Simulation summary

Within r²SCAN+rVV10 with HSE06 band edges, a Mg-for-In substitution in BiInS3 [No. 62] (growth conditions giving the lowest defect formation energy) is found to have a formation energy with Fermi level at valence band top (charge +1) of 0.62 eV and a formation energy with Fermi level at valence band top (charge -1) of 1.64 eV.
Within DFT-r2SCAN, the SrMo6Se4S4 (1 0 0) surface [No. 1] (Se termination above Mo) is found to have a work function of 5.35 eV.
A native O interstitial in ordered Hf0.5Zr0.5O2 [No. 7] (ordered arrangement of the alloy atoms) was studied in DFT-HSE06 (remark: the host may rearrange around O_i(+2); shallow levels aren't counted), where its highest stable charge equals 2 e.
Cl on O's site in C18H15CrNO3 [P-1] (site 2i at 0.41 0.1 0.03, in equilibrium with the phases into which the crystal would decompose) was studied in r²SCAN+rVV10 with HSE06 band edges, where its formation energy with Fermi level in mid gap equals 3.84 eV.
Within DFT-r2SCAN, the antifluorite lithium oxide (1 1 0) surface (Li2O termination above Li2O) is found to have a surface energy of 1.09 J/m2.
Within DFT-HSE06, La migration by the vacancy mechanism in SnO2 [P42/mnm] (rutile, on Sn's site, paired with a vacancy of Sn, charge -5) (remark: The guest and the vacancy have formal charges of one sign, so they may repel, and be kept together only by the definition) is found to have a migration barrier (along [0 0 1]) of 3.50 eV and a top of the highest hop in which the guest moves of 1.38 eV.
The (010) surface of CuPtPSe2 [Cmc21] (ending in Cu over Se) was studied in DFT-r2SCAN, where its tensile surface stress averaged over directions equals -0.5 N/m.
Within DFT-r2SCAN, the manganese monogermanide (1 1 0) surface [No. 198] (Ge termination above MnGe) is found to have a surface energy of 0.87 J/m2.
Within DFT-r2SCAN, the (02-21) surface of Fe3Ni [R-3m] (ending in Fe3Ni over Fe3Ni) is found to have a tensile surface stress averaged over directions of 2.3 N/m.
Interstitial H in Zn3BeSe4 [I-42m] was studied in DD-RSH-CAM, where its transition level above valence band (+1/-1) equals 1.92 eV and its transition level below conduction band (+1/-1) equals 1.68 eV.
Within DFT-HSE06, Sr on Ag's site in AgBiS2 [R-3m] (remark: further charges may be stable) is found to have a transition level above valence band (+1/0) of 1.11 eV and a transition level below conduction band (+1/0) of 0.00 eV.
Within DFT-HSE06, a H interstitial in scheelite lutetium orthovanadate is found to have a transition level above valence band (+1/0) of 2.57 eV and a transition level below conduction band (+1/0) of 1.61 eV.
Within r²SCAN with HSE06 band edges, a P vacancy defect in SrP2 [No. 14] (4e site at (0.43, 0.6, 0.28), most favorable growth conditions for the defect) is found to have a formation energy with Fermi level at valence band top (charge -1) of 1.83 eV.
Within r²SCAN+rVV10, the (010) surface of Li(O2)4 [P2/m] (ending in half a plane of O over 2 O and LiO2) is found to have a tensile surface stress averaged over directions of 0.0 N/m.
Within r²SCAN with HSE06 band edges, a native N interstitial in Sr2ZnN2 [No. 139] is found to have a zero phonon line (electron capture at charge +1) of 1.06 eV, a relaxation energy (electron capture at charge +1) of 0.48 eV, a mean phonon energy (electron capture at charge +1) of 57 meV, a lower bound on the Huang Rhys factor (electron capture at charge +1) of 8.4, a classical barrier to nonradiative capture (electron capture at charge +1) of 0.17 eV and an emission peak if radiative (electron capture at charge +1) of 0.58 eV.
TaSeS [No. 156] was studied in r²SCAN+rVV10, where its states at Fermi level with spin-orbit coupling equals 0.54 per eV per atom.
An O vacancy defect in ilmenite-type TiSnO3 [No. 148] was studied in DD-RSH-CAM (remark: further charges may be stable), where its transition level above valence band (+2/+1) equals 1.03 eV, its transition level below conduction band (+2/+1) equals 1.48 eV, its transition level above valence band (+1/0) equals 1.41 eV and its transition level below conduction band (+1/0) equals 1.10 eV.
Within DFT-r2SCAN, the K3ZnH5 (1 0 1) surface [No. 140] (half a layer of H termination above H and K) is found to have a filled surface states above valence top of 0.83 eV, an empty surface states below conduction bottom of 0.48 eV and a tensile surface stress averaged over directions of 0.0 N/m.
Within PBE0, a Zr-for-Al substitution neighboring a Si-for-Al substitution in α-alumina (remark: some electrons of Si_Al–Zr_Al(-3) may be the host's own) is found to have a transition level above valence band (-2/-3) of 8.06 eV.
Within r²SCAN on a learned potential's paths, B vacancy (Vac(B)) diffusion in AlB2-type manganese diboride (path: the easiest) is found to have a migration barrier of 0.98 eV.
Within r²SCAN+rVV10 with HSE06 band edges, a Sb-for-Ge substitution in stannite Ag2CdGeSe4 [No. 121] (growth conditions giving the lowest defect formation energy) is found to have a formation energy with Fermi level in mid gap of 0.71 eV.
Within DFT-r2SCAN, the EuCuOSe (0 0 1) surface [No. 129] (half a layer of Se termination above 2 Cu) is found to have a work function of 5.45 eV.
Within DFT-r2SCAN, the L12 CoPt3 (1 0 0) surface (CoPt termination above 2 Pt) is found to have a work function of 5.12 eV.
Within r²SCAN+rVV10 with HSE06 band edges, a Cl-for-O substitution in anti-CdCl2-type cesium oxide (growth conditions giving the lowest defect formation energy) is found to have a formation energy with Fermi level at valence band top (charge +1) of -0.96 eV and a formation energy with Fermi level at valence band top (charge 0) of 1.26 eV.